r2SCAN+rVV10 predicts that one Mg atom on free-standing monolayer 1H-MoTe2 with O in place of one Te of the upper face (where it lands from below) (remark: this method missed its lab check) has a z − z_mid, with z_mid the mid-plane of the sheet of -4.30 Å. r2SCAN+rVV10 predicts that individual Sc atom on a free-standing 1H-MoTe₂ monolayer in which O occupies one Te site of the upper Te plane (adsorbed state for incidence from below) (remark: this method missed its lab check) has a z − z_mid, with z_mid the mid-plane of the sheet of -3.58 Å. r2SCAN+rVV10 gives one Br atom on free-standing monolayer h-BN with a Stone-Wales defect (the relaxed defect's two sides differ, and one is called the upper, where it lands from above) (remark: bonds of the sheet break open; new bonds form within the sheet; the atom heals the defect) a guest height above the sheet's central plane of 2.74 Å, a Br Bader charge of -0.23 e, a PAW-sphere magnetic moment of Br of 0.50 μB, a nearest-neighbor distance from guest Br to sheet N of 2.71 Å, a max. atomic displacement (sheet) of 1.05 Å and a total magnetization of 1 μB. r2SCAN+rVV10 gives a single In atom on a free-standing 1H-MoS₂ sheet one layer thick, with one S vacancy on its upper face, stretched 6% biaxially (adsorbed state for incidence from below) (remark: this method missed its lab check) a z − z_mid, with z_mid the mid-plane of the sheet of -3.54 Å. r2SCAN+rVV10 predicts that Hf single atom + V_Se(top) in free-standing GaSe monolayer (in its most strongly bound position) (remark: a lower state that displaces an atom of the sheet isn't counted) has a z − z_mid, with z_mid the mid-plane of the sheet of 0.38 Å, a Bader charge on the Hf atom of 1.40 e, a local magnetic moment on the Hf atom from Hirshfeld partitioning of 0.00 μB, a total magnetisation of 0.0 μB, a nearest-neighbor Hf–Ga distance of 2.50 Å and a nearest-neighbor Hf–Se distance of 2.94 Å.